Computed values

We ran r²SCAN+SOC on a Sb_Nb center in Nb₂C (space group P3̄m1, #164) (1/18 substitution) (remark: doubtful: it includes the strain energy of another functional's geometry) and found that its substitution energy is 3.08 eV.

When the YMoN₃(001) surface (space group C2/c, #15) (film thickness 5.8 Å) is calculated with r²SCAN, the CBM depth below vacuum is 3.64 eV.

When Sn substituting for Zr in ZrTa2NbN4 (space group P4mm) (1 in 4) is calculated with r²SCAN+SOC, the electronic DOS in a window of about ±0.4 eV centered on the Fermi energy is 0.370 states/eV per atom.

We ran HSE06 on ZnCrPO₅ (space group P1̄, #2) and found that its cell parameter a is 5.370 Å, its unit cell dimension b is 5.371 Å and its unit-cell edge length c is 7.126 Å.

When a neutral V_Ge center in Co₃GaGe₂ (space group P6/mmm, #191) (supercell of 36 atoms) is calculated with r²SCAN+rVV10, the electronic DOS in a window of about ±0.4 eV centered on the Fermi energy is 0.618 states/eV per atom, the spin polarisation of the electronic states near the Fermi level is -31.47 % and the largest local magnetic moment (spin contribution) is 1.474 Bohr magnetons.

We ran r²SCAN on the (11-20) surface of Zr4SnC2Sb (space group P-6m2) (5.1 Å film) and found that its surface energy σ is 1.81 J/m².

We ran r²SCAN+rVV10 on Cs₂CoS₂F (space group P3̄m1, #164) (remark: doubtful: a label or description may not fit the structure that was computed) and found that its me* is 1.02 m₀.

When a neutral Vac_Al center in TiVAl₂ (space group P4/mmm, #123) (36-site supercell, all Δμ = 0 relative to the elemental phases) is calculated with HSE06 (remark: doubtful: it includes the strain energy of another functional's geometry), the E_form is 3.43 eV.